Crystal  Case  Functional  Remark  Result
amorphous In-Ga-Zn-O (In:Ga:Zn = 1:1:2)  O atom (bonded to 1 In, 1 Ga and 2 Zn; 3.92 Å from the defect) at an O vacancy (charge 0; the missing O was bonded to 1 In and 2 Zn; nearest metals Zn at 1.9 Å, Zn at 2.0 Å, Ga at 2.7 Å, In at 2.7 Å and Zn at 3.5 Å)  LAK on r2SCAN geometries  such values missed their lab check; a learned potential made the glass  quadrupole coupling C_Q of ¹⁷O -2.80 MHz
amorphous In-Ga-Zn oxide (In:Ga:Zn = 1:2:1)  O atom (bonded to 2 Ga and 1 Zn at 1.83 to 1.97 Å), defect-free, quenched sample 5  HSE06 on r2SCAN geometries  such values missed their lab check; a learned potential made the glass  quadrupole coupling C_Q of ¹⁷O 5.55 MHz
amorphous In-Zn oxide (In:Zn = 1:5)  O atom (bonded to 4 Zn; 2.49 Å from the defect) at an O vacancy (charge +2; the missing O was bonded to 1 In and 3 Zn; nearest metals Zn at 2.2 Å, In at 2.3 Å, Zn at 2.3 Å, Zn at 2.5 Å and Zn at 3.3 Å)  HSE06 on r2SCAN geometries  such values missed their lab check; a learned potential made the glass  quadrupole coupling C_Q of ¹⁷O 1.47 MHz
amorphous In-Ga-Zn oxide (In:Ga:Zn = 2:1:2)  O atom (bonded to 2 In and 1 Ga; 3.11 Å from the defect) at an O vacancy holding one H (charge +1; as H on metal; the missing O was bonded to 1 In, 1 Ga and 1 Zn; nearest metals Ga at 1.7 Å, In at 2.3 Å, Zn at 2.4 Å, In at 3.3 Å and Zn at 3.3 Å)  HSE06 on r2SCAN geometries  such values missed their lab check; a learned potential made the glass  quadrupole coupling C_Q of ¹⁷O 5.19 MHz
In-Ga-O in the amorphous phase (In:Ga at. ratio 1:5)  O atom (bonded to 3 Ga; 2.91 Å from the defect) at an O vacancy holding one H (charge -1; as H on metal; the missing O was bonded to 1 In and 2 Ga; nearest metals In at 1.8 Å, Ga at 2.0 Å, Ga at 2.2 Å, Ga at 3.3 Å and Ga at 3.5 Å)  HSE06 on r2SCAN geometries  such values missed their lab check; a learned potential made the glass; metals trap two of the electrons, and in HSE06 such forms are almost never as stable as charge +1  quadrupole coupling C_Q of ¹⁷O 5.55 MHz
amorphous In-Ga-Zn oxide (In:Ga:Zn = 2:1:3)  O atom (bonded to 2 In and 2 Zn; 3.98 Å from the defect) at an O vacancy (charge +2; the missing O was bonded to 2 In and 2 Zn; nearest metals Zn at 1.8 Å, In at 2.6 Å, Zn at 2.6 Å, In at 2.7 Å and In at 3.4 Å)  HSE06 on r2SCAN geometries  such values missed their lab check; a learned potential made the glass; includes a lasting rearrangement of the glass  quadrupole coupling C_Q of ¹⁷O -2.35 MHz
amorphous In-Ga-Zn-O (In:Ga:Zn = 2:3:1)  O atom (bonded to 2 In and 2 Zn; 2.67 Å from the defect) at an O vacancy (charge +2; the missing O was bonded to 2 Ga and 1 Zn; nearest metals Zn at 2.2 Å, In at 2.5 Å, Ga at 2.7 Å, Ga at 3.0 Å and Zn at 3.2 Å)  DFT (r2SCAN)  such values missed their lab check; a learned potential made the glass  quadrupole coupling C_Q of ¹⁷O 3.91 MHz; field-gradient asymmetry η 0.39
In-Zn-O in the amorphous phase (In:Zn at. ratio 1:3)  O atom (bonded to 1 In and 3 Zn at 1.95 to 2.12 Å) (the lower in coupling of 2 such), defect-free, quenched sample 6  DFT (r2SCAN)  such values missed their lab check; a learned potential made the glass  quadrupole coupling C_Q of ¹⁷O -2.64 MHz; field-gradient asymmetry η 0.70
In-Ga-O in the amorphous phase (In:Ga at. ratio 1:2)  O atom (bonded to 1 In and 2 Ga; 3.71 Å from the defect) at an O vacancy holding one H (charge -1; as H on metal; the missing O was bonded to 1 In and 3 Ga; nearest metals Ga at 1.7 Å, Ga at 1.9 Å, Ga at 2.2 Å, In at 2.5 Å and Ga at 3.4 Å)  HSE06 on r2SCAN geometries  such values missed their lab check; a learned potential made the glass; it may ionize in a larger cell; metals trap two of the electrons, and in HSE06 such forms are almost never as stable as charge +1  quadrupole coupling C_Q of ¹⁷O 5.61 MHz
glassy In2O3  O atom (bonded to 4 In at 2.09 to 2.27 Å), defect-free, quenched sample 5  DFT (r2SCAN)  such values missed their lab check; a learned potential made the glass  quadrupole coupling C_Q of ¹⁷O 2.98 MHz; field-gradient asymmetry η 0.74
amorphous In-Ga oxide (In:Ga = 1:1)  O atom (bonded to 2 In and 1 Ga; 2.77 Å from the defect) at an O vacancy with one H 2.1 Å away (charge -1; as H on metal; the missing O was bonded to 1 In and 2 Ga; the metals nearest to the vacant site are Ga at 1.4 Å, In at 1.7 Å, Ga at 2.5 Å, Ga at 3.4 Å and Ga at 3.4 Å)  HSE06 on r2SCAN geometries  such values missed their lab check; a learned potential made the glass; the structure isn't a minimum in HSE06; metals trap two of the electrons, and in HSE06 such forms are almost never as stable as charge +1  quadrupole coupling C_Q of ¹⁷O 6.62 MHz
In-Ga-O in the amorphous phase (In:Ga at. ratio 2:1)  O atom (of a hydroxyl; neighbours Ga at 1.94 Å (which has 5 O), In at 2.26 Å (4 O), In at 2.50 Å (6 O); H at 0.983 Å; 0.98 Å from the defect) at interstitial H (charge -1; as a hydroxyl; nearest metals Ga at 2.5 Å, In at 2.7 Å, In at 2.8 Å, In at 3.0 Å and In at 3.1 Å)  DFT (r2SCAN)  such values missed their lab check; a learned potential made the glass; it may ionize in a larger cell; metals trap two of the electrons, and in HSE06 such forms are almost never as stable as charge +1; includes a lasting rearrangement of the glass  quadrupole coupling C_Q of ¹⁷O -5.79 MHz; field-gradient asymmetry η 0.34
glassy Ga2O3  O atom (bonded to 3 Ga; 3.28 Å from the defect) at interstitial H (charge -1; as a hydroxyl; nearest metals Ga at 2.5 Å, Ga at 2.6 Å, Ga at 3.1 Å, Ga at 3.1 Å and Ga at 3.2 Å)  LAK on r2SCAN geometries  such values missed their lab check; a learned potential made the glass; metals trap two of the electrons; includes a lasting rearrangement of the glass  quadrupole coupling C_Q of ¹⁷O 5.92 MHz
In-Zn-O in the amorphous phase (In:Zn at. ratio 1:2)  O atom (bonded to 1 In and 3 Zn; 3.62 Å from the defect) at interstitial H (charge +1; as a hydroxyl; nearest metals Zn at 2.5 Å, Zn at 2.6 Å, Zn at 2.6 Å, Zn at 2.7 Å and Zn at 2.9 Å)  LAK on r2SCAN geometries  such values missed their lab check; a learned potential made the glass  quadrupole coupling C_Q of ¹⁷O -1.91 MHz
amorphous In-Ga-Zn-O (In:Ga:Zn = 3:2:1)  O atom (bonded to 3 In and 1 Zn; 2.82 Å from the defect) at interstitial H (charge +1; as a hydroxyl; nearest metals Ga at 2.5 Å, In at 2.6 Å, In at 2.8 Å, In at 3.1 Å and In at 3.3 Å)  DFT (r2SCAN)  such values missed their lab check; a learned potential made the glass  quadrupole coupling C_Q of ¹⁷O -2.50 MHz; field-gradient asymmetry η 0.75
Ga-Zn-O in the amorphous phase (Ga:Zn at. ratio 1:1)  O atom (bonded to 2 Ga and 2 Zn; 3.46 Å from the defect) at an O vacancy holding one H (charge -1; as H on metal; the missing O was bonded to 2 Ga and 2 Zn; nearest metals Ga at 1.7 Å, Zn at 2.1 Å, Ga at 2.3 Å, Zn at 2.4 Å and Zn at 2.8 Å)  HSE06 on r2SCAN geometries  such values missed their lab check; a learned potential made the glass; it may ionize in a larger cell; metals trap two of the electrons  quadrupole coupling C_Q of ¹⁷O -3.26 MHz
Ga-Zn-O in the amorphous phase (Ga:Zn at. ratio 1:2)  O atom (bonded to 1 Ga and 3 Zn; 3.23 Å from the defect) at an O vacancy with one H 2.8 Å away (charge -1; as H on metal; the missing O was bonded to 3 Ga; the metals nearest to the vacant site are Ga at 1.5 Å, Ga at 1.6 Å, Ga at 2.5 Å, Zn at 3.3 Å and Zn at 3.7 Å)  LAK on r2SCAN geometries  such values missed their lab check; a learned potential made the glass; metals trap two of the electrons, and in HSE06 such forms are almost never as stable as charge +1  quadrupole coupling C_Q of ¹⁷O -1.95 MHz
amorphous In-Ga-Zn oxide (In:Ga:Zn = 10:1:1)  O atom (bonded to 4 In; 3.61 Å from the defect) at interstitial H (charge -1; as a hydroxyl; nearest metals Ga at 2.5 Å, In at 2.7 Å, In at 2.9 Å, In at 2.9 Å and In at 2.9 Å)  HSE06 on r2SCAN geometries  such values missed their lab check; a learned potential made the glass; metals trap two of the electrons, and in HSE06 such forms are almost never as stable as charge +1  quadrupole coupling C_Q of ¹⁷O -2.71 MHz
Ga-Zn-O in the amorphous phase (Ga:Zn at. ratio 2:1)  O atom (bonded to 2 Ga and 2 Zn; 3.94 Å from the defect) at an O vacancy holding one H (charge -1; as H on metal; the missing O was bonded to 3 Ga; nearest metals Ga at 1.5 Å, Ga at 2.0 Å, Zn at 2.7 Å, Ga at 2.8 Å and Zn at 3.4 Å)  LAK on r2SCAN geometries  such values missed their lab check; a learned potential made the glass; metals trap two of the electrons  quadrupole coupling C_Q of ¹⁷O -3.21 MHz
In-Zn-O in the amorphous phase (In:Zn at. ratio 2:1)  O atom (bonded to 4 In; 3.45 Å from the defect) at interstitial H (charge -1; as a hydroxyl; nearest metals In at 2.2 Å, In at 2.5 Å, Zn at 2.5 Å, In at 2.9 Å and Zn at 3.2 Å)  LAK on r2SCAN geometries  such values missed their lab check; a learned potential made the glass; it may ionize in a larger cell; metals trap two of the electrons, and in HSE06 such forms are almost never as stable as charge +1  quadrupole coupling C_Q of ¹⁷O 2.23 MHz
amorphous In-Ga-Zn-O (In:Ga:Zn = 3:1:1)  O atom (neighbours In at 2.01 Å (which has 5 O), In at 2.05 Å (5 O), In at 2.09 Å (5 O); 2.54 Å from the defect) at an O vacancy with one H 2.9 Å away (charge -1; as H on metal; the missing O was bonded to 2 In, 1 Ga and 1 Zn; the metals nearest to the vacant site are In at 1.4 Å, Ga at 1.7 Å, In at 2.5 Å, Zn at 2.5 Å and In at 3.6 Å)  DFT (r2SCAN)  such values missed their lab check; a learned potential made the glass; metals trap two of the electrons, and in HSE06 such forms are almost never as stable as charge +1  quadrupole coupling C_Q of ¹⁷O 4.77 MHz; field-gradient asymmetry η 0.59
Ga-Zn-O in the amorphous phase (Ga:Zn at. ratio 5:1)  O atom (bonded to 1 Ga and 2 Zn; 3.09 Å from the defect) at an O vacancy holding one H (charge -1; as H on metal; the missing O was bonded to 2 Ga and 1 Zn; nearest metals Ga at 1.4 Å, Ga at 1.8 Å, Zn at 2.8 Å, Ga at 3.2 Å and Ga at 3.3 Å)  LAK on r2SCAN geometries  such values missed their lab check; a learned potential made the glass; metals trap two of the electrons  quadrupole coupling C_Q of ¹⁷O 4.90 MHz
glassy InGaZnO4  O atom (bonded to 1 In, 1 Ga and 2 Zn; 2.37 Å from the defect) at an O vacancy holding one H (charge -1; as H on metal; the missing O was bonded to 2 In and 1 Zn; nearest metals In at 1.8 Å, In at 1.9 Å, Zn at 2.2 Å, Ga at 2.8 Å and Ga at 3.0 Å)  DFT (r2SCAN)  such values missed their lab check; a learned potential made the glass; the structure isn't a minimum in HSE06; it may ionize in a larger cell; metals trap two of the electrons, and in HSE06 such forms are almost never as stable as charge +1  quadrupole coupling C_Q of ¹⁷O 2.95 MHz; field-gradient asymmetry η 0.41
Ga-Zn-O in the amorphous phase (Ga:Zn at. ratio 1:5)  O atom (bonded to 4 Zn; 3.07 Å from the defect) (the lower in coupling of 2 such) at interstitial H (charge -1; as H on metal; nearest metals Zn at 1.6 Å, Zn at 1.7 Å, Zn at 2.8 Å, Zn at 3.1 Å and Zn at 3.2 Å)  DFT (r2SCAN)  such values missed their lab check; a learned potential made the glass; usually not the lowest form at this charge; includes a lasting rearrangement of the glass  quadrupole coupling C_Q of ¹⁷O -1.74 MHz; field-gradient asymmetry η 0.72
In-Zn-O in the amorphous phase (In:Zn at. ratio 5:1)  O atom (bonded to 3 In and 2 Zn; to 3 In and 1 Zn without the defect; 3.99 Å from the defect) at an O vacancy holding one H (charge +1; as H on metal; the missing O was bonded to 2 In and 1 Zn; nearest metals Zn at 1.9 Å, In at 2.2 Å, In at 2.6 Å, Zn at 2.7 Å and In at 3.3 Å)  LAK on r2SCAN geometries  such values missed their lab check; a learned potential made the glass; includes a lasting rearrangement of the glass  quadrupole coupling C_Q of ¹⁷O -0.74 MHz
amorphous In-Ga-Zn-O (In:Ga:Zn = 4:1:1)  O atom (bonded to 3 In; 3.03 Å from the defect) at an O vacancy (charge +2; the missing O was bonded to 3 In and 1 Ga; nearest metals Ga at 2.3 Å, In at 2.6 Å, In at 2.6 Å, In at 2.6 Å and Zn at 2.7 Å)  HSE06 on r2SCAN geometries  such values missed their lab check; a learned potential made the glass  quadrupole coupling C_Q of ¹⁷O 5.25 MHz
amorphous In-Ga-Zn-O (In:Ga:Zn = 1:3:6)  O atom (bonded to 2 Ga and 1 Zn; 2.85 Å from the defect) at an O vacancy (charge +2; the missing O was bonded to 1 Ga and 2 Zn; nearest metals Zn at 2.3 Å, Zn at 2.4 Å, Zn at 2.9 Å, Ga at 3.0 Å and Ga at 3.1 Å)  LAK on r2SCAN geometries  such values missed their lab check; a learned potential made the glass; includes a lasting rearrangement of the glass  quadrupole coupling C_Q of ¹⁷O 4.00 MHz
amorphous In-Zn oxide (In:Zn = 1:1)  O atom (bonded to 1 In and 3 Zn at 1.98 to 2.24 Å), defect-free, quenched sample 7  HSE06 on r2SCAN geometries  such values missed their lab check; a learned potential made the glass; the sign means little, as η is near 1  quadrupole coupling C_Q of ¹⁷O 2.65 MHz
amorphous In-Ga-Zn-O (In:Ga:Zn = 5:1:3)  O atom (bonded to 3 In and 1 Zn; 3.33 Å from the defect) at an O vacancy (charge +2; the missing O was bonded to 2 In and 2 Zn; nearest metals In at 2.1 Å, Zn at 2.4 Å, In at 2.6 Å, Zn at 2.8 Å and Zn at 2.8 Å)  HSE06 on r2SCAN geometries  such values missed their lab check; a learned potential made the glass; includes a lasting rearrangement of the glass  quadrupole coupling C_Q of ¹⁷O -2.01 MHz
amorphous In-Ga-Zn-O (In:Ga:Zn = 1:1:4)  O atom (bonded to 1 In and 3 Zn; 3.35 Å from the defect) at an O vacancy (charge 0; the missing O was bonded to 4 Zn; nearest metals Zn at 1.6 Å, Zn at 1.7 Å, Zn at 1.8 Å, Zn at 1.8 Å and Ga at 3.5 Å)  HSE06 on r2SCAN geometries  such values missed their lab check; a learned potential made the glass  quadrupole coupling C_Q of ¹⁷O -2.97 MHz
amorphous In-Ga-Zn oxide (In:Ga:Zn = 1:3:2)  O atom (bonded to 1 In, 1 Ga and 1 Zn at 1.86 to 2.13 Å), defect-free, quenched sample 6  DFT (r2SCAN)  such values missed their lab check; a learned potential made the glass; the sign means little, as η is near 1  quadrupole coupling C_Q of ¹⁷O 4.39 MHz; field-gradient asymmetry η 0.92